{"formula": "tetragonal SnCuO₂", "sg": "P4mm", "case": "two-dimensional (2D) nanosheet, N = 3 layers", "xc": "LDA", "remark": "doubtful", "near-Fermi-level density of states (DOS, window half-width ≈ 0.2 eV) [states/eV per atom]": 0.314}